Simulation summary

the reaction Rh(EtCp)(cod)* → Rh(EtCp)* + cod* on Rh(111) precovered with 1.3 (EtCp) per nm² (1.57 nm² cell, cod: 1,5-cyclooctadiene) was studied in harmonic transition-state theory on r2SCAN+rVV10//rev-vdW-DF2 (remark: the same calculation in rev-vdW-DF2 missed its lab check on clean surfaces' barriers; any barrier to entering the layer is left out; DFT didn't follow the whole path; the slab's lower magnetic state isn't used; may be too fast, as any rise to the separated fragments isn't counted), where its base-10 logarithm of the reaction probability per incident gas molecule at 300 °C, if not blocked by the layer equals -3.5.

CH$_{3}$OH* dissociation to CH$_{2}$OH* + H* on Br/Mo(321) with 6.3 Br atoms/nm² (slab cell with a surface area of 1.11 nm²) was studied in harmonic transition-state theory on rev-vdW-DF2 (remark: this method missed its lab check on clean surfaces' barriers; the layer rearranges into a higher form than its reference, and a lower one may exist; any barrier to entering the layer is left out), where its base-10 logarithm of the reaction probability per incident gas molecule at 300 °C, if not blocked by the layer equals -6.1.

H transfer to the surface (Si$_{3}$H$_{8}$* → SiH$_{3}$SiHSiH$_{3}$* + H*) on the Si-terminated NbSi$_{2}$(10$\bar{1}$2) slab with a preadsorbed I layer of 5.2 atoms nm⁻² (slab cell with a surface area of 1.53 nm²) was studied in harmonic transition-state theory on rev-vdW-DF2 (remark: this method missed its lab check on clean surfaces' barriers; the layer rearranges into a higher form than its reference, and a lower one may exist; any barrier to entering the layer is left out), where its base-10 logarithm of the reaction probability per incident gas molecule at 300 °C, if not blocked by the layer equals -4.0.

Within harmonic transition-state theory on r2SCAN+rVV10//rev-vdW-DF2, the dissociative step O$_{2}$* → 2 O* on the Ir(211) slab precovered to 1.6 hfac nm⁻² (1.82 nm² cell, hfac: hexafluoroacetylacetonate) (remark: the same calculation in rev-vdW-DF2 missed its lab check on clean surfaces' barriers; any barrier to entering the layer is left out) is found to have a base-10 logarithm of the reaction probability per incident gas molecule at 300 °C, if not blocked by the layer of 0.0.

the formation of Rh(CH$_{2}$CHCH)(CO)$_{2}$* and H* from Rh(CH$_{2}$CHCH$_{2}$)(CO)$_{2}$* on the Al/Rh-terminated RhAl(110) slab with CH$_{3}$CH(CH$_{2}$)CH$_{3}$ preadsorbed at a surface density of 2.0 nm⁻² (slab cell with a surface area of 1.01 nm²) was studied in harmonic transition-state theory on RPBE//rev-vdW-DF2 (remark: the barrier may be too high, as the path starts above the reactants' lowest state; may be too fast, as any rise to the separated fragments isn't counted), where its base-10 logarithm of the reaction probability per incident gas molecule at 300 °C, if not blocked by the layer equals -6.3.

Within harmonic transition-state theory on optB88-vdW//rev-vdW-DF2, Co(CO)$_{3}$(NO)* → Co(CO)$_{2}$(NO)* + CO* on CO-precovered (4.4 nm⁻²) Al/Co-terminated CoAl(110) (slab cell with a surface area of 0.91 nm²) (remark: the same calculation in rev-vdW-DF2 missed its lab check on clean surfaces' barriers; no saddle was found on the path; may be too fast, as any rise to the separated fragments isn't counted) is found to have a base-10 logarithm of the reaction probability per incident gas molecule at 300 °C, if not blocked by the layer of 0.0.

the reaction SiH2I2* → SiH2I* + I* on Si-terminated C54-TiSi2(111) precovered with 15.4 F per nm² (1.36 nm² cell) was studied in harmonic transition-state theory on r2SCAN+rVV10//rev-vdW-DF2 (remark: the same calculation in rev-vdW-DF2 missed its lab check on clean surfaces' barriers; the layer has a lower arrangement that the search missed; the surface itself rearranges; counts from the reactant's rearranged layer; the top may be too high, as its layer is in a higher form than the reactant's; may include a further rebuilding of the surface), where its base-10 logarithm of the reaction probability per incident gas molecule at 300 °C, if not blocked by the layer equals -24.6.

Within harmonic transition-state theory on optB88-vdW//rev-vdW-DF2, dissociation of adsorbed Si$_{2}$H$_{6}$ into SiH$_{3}$SiH$_{2}$* and H* on Si-terminated NiSi$_{2}$(111) bearing 5.2 CH$_{2}$CHCH$_{2}$ per nm² (slab cell with a surface area of 1.15 nm²) (remark: the same calculation in rev-vdW-DF2 missed its lab check on clean surfaces' barriers; the layer has a lower arrangement that the search missed; the surface itself rearranges; counts from the reactant's rearranged layer; the search may have missed a lower arrangement of the layer) is found to have a base-10 logarithm of the reaction probability per incident gas molecule at 300 °C, if not blocked by the layer of -12.0.

the reaction Co(CH2CHCH2)(CO)3* → Co(CO)3* + CH2CHCH2* on Si-terminated CoSi2(111) precovered with 5.4 CH3 per nm² (1.49 nm² cell) was studied in harmonic transition-state theory on r2SCAN+rVV10//rev-vdW-DF2 (remark: the same calculation in rev-vdW-DF2 missed its lab check on clean surfaces' barriers; the barrier may be far too high, as the path may not begin at the reactant's lowest pose; the surface itself rearranges; a lower path may have been missed; may be too fast, as any rise to the separated fragments isn't counted), where its base-10 logarithm of the reaction probability per incident gas molecule at 300 °C, if not blocked by the layer equals -6.7.

Within harmonic transition-state theory on r2SCAN+rVV10//rev-vdW-DF2, the surface reaction Al(N(CH$_{3}$)$_{2}$)3* -> Al(N(CH$_{3}$)$_{2}$)2* + N(CH$_{3}$)$_{2}$* on Al$_{3}$Sc(111) terminated by both Al and Sc, precovered with 6.9 Cl per nm² (slab cell with a surface area of 2.03 nm²) (remark: the same calculation in rev-vdW-DF2 missed its lab check on clean surfaces' barriers; may be too fast, as any rise to the separated fragments isn't counted) is found to have a base-10 logarithm of the reaction probability per incident gas molecule at 300 °C, if not blocked by the layer of -0.2.

the reaction Ru(cymene)(chd)* → Ru(cyclo[CH2CHCHCHCHCH])(cymene)* + H* on Ru(10-15) precovered with 11.8 H per nm² (1.69 nm² cell, chd: 1,3-cyclohexadiene, cymene: p-cymene) was studied in harmonic transition-state theory on optB88-vdW//rev-vdW-DF2 (remark: the same calculation in rev-vdW-DF2 missed its lab check on clean surfaces' barriers; no saddle, as the path falls straight to the products; may be too fast, as any rise to the separated fragments isn't counted), where its base-10 logarithm of the reaction probability per incident gas molecule at 300 °C, if not blocked by the layer equals 0.0.

Within harmonic transition-state theory on rev-vdW-DF2, dissociation of adsorbed SiH$_{2}$I$_{2}$ into SiHI$_{2}$* and H* on Si-terminated TaSi$_{2}$(10$\bar{1}$2) bearing 7.9 CH$_{3}$O per nm² (slab cell with a surface area of 1.53 nm²) (remark: this method missed its lab check on clean surfaces' barriers; the layer has a lower arrangement that the search missed; the surface itself rearranges; counts from the reactant's rearranged layer; the top may be too high, as its layer is in a higher form than the reactant's; the search may have missed a lower arrangement of the layer; may include a further rebuilding of the surface) is found to have a base-10 logarithm of the reaction probability per incident gas molecule at 300 °C, if not blocked by the layer of -13.5.

Within harmonic transition-state theory on optB88-vdW//rev-vdW-DF2, the surface step SiH$_{3}$N(CH$_{3}$)$_{2}$* → SiH$_{2}$N(CH$_{3}$)$_{2}$* + H* on the Ni termination of δ-Ni$_{2}$Si(100) (cell axes b < a < c) covered beforehand with 5.7 CO per nm² (slab cell with a surface area of 1.05 nm²) (remark: the same calculation in rev-vdW-DF2 missed its lab check on clean surfaces' barriers; the layer rearranges into a higher form than its reference, and a lower one may exist; may be too fast, as any rise to the separated fragments isn't counted) is found to have a base-10 logarithm of the reaction probability per incident gas molecule at 300 °C, if not blocked by the layer of 0.0.

Within harmonic transition-state theory on r2SCAN+rVV10//rev-vdW-DF2, Cl transfer to the surface (SiH$_{3}$Cl* → SiH$_{3}$* + Cl*) on the Si-terminated (112) slab of tetragonal WSi$_{2}$ with a preadsorbed Br layer of 6.4 atoms nm⁻² (slab cell with a surface area of 1.24 nm²) (remark: the same calculation in rev-vdW-DF2 missed its lab check on clean surfaces' barriers; the layer has a lower arrangement that the search missed; the surface itself rearranges; the layer rearranges into a higher form than its reference, and a lower one may exist) is found to have a base-10 logarithm of the reaction probability per incident gas molecule at 300 °C, if not blocked by the layer of -16.8.

Within harmonic transition-state theory on optB88-vdW//rev-vdW-DF2, the reaction Cu(hfac)(cod)* → Cu(CF3C(O)CC(CF3)O)(cod)* + H* on Al-terminated θ-CuAl2(001) precovered with 1.6 CH3CH(CH2)CH3 per nm² (1.83 nm² cell, cod: 1,5-cyclooctadiene, hfac: hexafluoroacetylacetonate) (remark: the same calculation in rev-vdW-DF2 missed its lab check on clean surfaces' barriers; the layer has a lower arrangement that the search missed; the layer rearranges into a lower form than its reference; may be too fast, as any rise to the separated fragments isn't counted) is found to have a base-10 logarithm of the reaction probability per incident gas molecule at 300 °C, if not blocked by the layer of 0.0.

Within harmonic transition-state theory on optB88-vdW//rev-vdW-DF2, the reaction IrCl(CO)3* → IrCl(CO)2* + CO* on Si-terminated IrSi(011) (axes b < a < c) precovered with 7.6 Cl per nm² (slab cell with a surface area of 1.57 nm²) (remark: the same calculation in rev-vdW-DF2 missed its lab check on clean surfaces' barriers; the layer rearranges into a higher form than its reference, and a lower one may exist; may be too fast, as any rise to the separated fragments isn't counted) is found to have a base-10 logarithm of the reaction probability per incident gas molecule at 300 °C, if not blocked by the layer of -6.0.

loss of CH$_{3}$ from adsorbed AlH(CH$_{3}$)$_{2}$, giving AlH(CH$_{3}$)* and CH$_{3}$*, on Al-terminated Al$_{3}$Ta(110) already carrying 3.6 N(CH$_{3}$)$_{2}$ per nm² (slab cell with a surface area of 1.4 nm²) was studied in harmonic transition-state theory on RPBE//rev-vdW-DF2 (remark: the layer rearranges into a higher form than its reference, and a lower one may exist; any barrier to entering the layer is left out; only an estimate, as no saddle converged), where its base-10 logarithm of the reaction probability per incident gas molecule at 300 °C, if not blocked by the layer equals -10.3.

Within harmonic transition-state theory on r2SCAN+rVV10//rev-vdW-DF2, the reaction Mo((CH3)3CN)2(N(CH3)2)2* → Mo(CH3C(CH2)(CH3)N)((CH3)3CN)(N(CH3)2)2* + H* on Si-terminated tetragonal MoSi2(112) precovered with 19.4 Mo per nm² (slab cell with a surface area of 1.65 nm²) (remark: the same calculation in rev-vdW-DF2 missed its lab check on clean surfaces' barriers; may be too fast, as any rise to the separated fragments isn't counted) is found to have a log10 of the reactive sticking coefficient at 300 °C of 0.0.

SiH$_{3}$N(CH$_{3}$)$_{2}$* → SiH$_{2}$N(CH$_{3}$)$_{2}$* + H* on CoSi(100) (Co/Si-terminated) with 2.6 nm⁻² of preadsorbed acetylacetonate (1.56 nm² cell, acac: acetylacetonate) was studied in harmonic transition-state theory on optB88-vdW//rev-vdW-DF2 (remark: the same calculation in rev-vdW-DF2 missed its lab check on clean surfaces' barriers; any barrier to entering the layer is left out; may be too fast, as any rise to the separated fragments isn't counted), where its base-10 logarithm of the reaction probability per incident gas molecule at 300 °C, if not blocked by the layer equals -3.7.

the reaction Ni(CH2CHCH2)(Cp)* → Ni(cyclo[CCHCHCHCH])(CH2CHCH2)* + H* on Al/Ni-terminated NiAl(110) precovered with 22.4 Ni per nm² (0.94 nm² cell) was studied in harmonic transition-state theory on rev-vdW-DF2 (remark: this method missed its lab check on clean surfaces' barriers; the barrier may be too high, as the path starts above the reactants' lowest state; only an estimate, as no saddle converged; may be too fast, as any rise to the separated fragments isn't counted), where its log10 of the reactive sticking coefficient at 300 °C equals 0.0.

Within harmonic transition-state theory on r2SCAN+rVV10//rev-vdW-DF2, the formation of Ir(CO)$_{3}$* and Cl* from IrCl(CO)$_{3}$* on the Al/Ir-terminated IrAl(110) slab with C$_{2}$H$_{5}$ preadsorbed at a surface density of 3.9 nm⁻² (slab cell with a surface area of 1.02 nm²) (remark: the same calculation in rev-vdW-DF2 missed its lab check on clean surfaces' barriers; the saddle has no imaginary mode on a rigid slab; any barrier to entering the layer is left out; may be too fast, as any rise to the separated fragments isn't counted) is found to have a base-10 logarithm of the reaction probability per incident gas molecule at 300 °C, if not blocked by the layer of 0.0.

the reaction Ru(C6H6)(chd)* → Ru(cyclo[CCHCHCHCHCH])(chd)* + H* on Al-terminated RuAl(100) precovered with 1.2 chd per nm² (1.61 nm² cell, chd: 1,3-cyclohexadiene) was studied in harmonic transition-state theory on optB88-vdW//rev-vdW-DF2 (remark: the same calculation in rev-vdW-DF2 missed its lab check on clean surfaces' barriers; the barrier may be too low, as DFT didn't follow the whole path; any barrier to entering the layer is left out; may be too fast, as any rise to the separated fragments isn't counted), where its base-10 logarithm of the reaction probability per incident gas molecule at 300 °C, if not blocked by the layer equals -2.2.